DFT results

* TaSi$_2$ in P6$_2$22, hexagonal, migration of the N interstitial, along the fastest axis, which lies in the (001) plane, N$_2$ pressure of 1 bar, dilute-solution approximation, ignoring compound phases: RPBE + harmonic transition-state theory on rescaled r²SCAN geometries and vibrations (remark: not checked against measurements; a lower path may have been missed) log10 permeability in atoms/(m·s) at 100 °C -21.5, log10 permeability in atoms/(m·s) at 400 °C -4.1, log10 permeability in atoms/(m·s) at 800 °C 4.1
* (0001)-cut slab of B4 (wurtzite, P63mc) GaN with 6 cationic layers and vacuum on both sides, 2 by 2 cell, the positive face taking up 1 F⁻ and the negative face the same number of H⁺ for every 35 Å²: r²SCAN+rVV10 (remark: not checked against measurements; the relaxation didn't fully converge; without spin, though a triplet is lower in r2SCAN+rVV10; it may have no barrier to the lower form; only metastable) percentage change from bulk in the separation of cation layers 1 and 2 (labelled from the positively polarised face) -1.1 %, percentage change from bulk in the separation of cation layers 2 and 3 (labelled from the positively polarised face) -0.3 %, percentage change from bulk in the separation of cation layers 3 and 4 (labelled from the positively polarised face) -0.5 %, percentage change from bulk in the separation of cation layers 4 and 5 (labelled from the positively polarised face) -0.4 %, percentage change from bulk in the separation of cation layers 5 and 6 (labelled from the positively polarised face) 0.0 %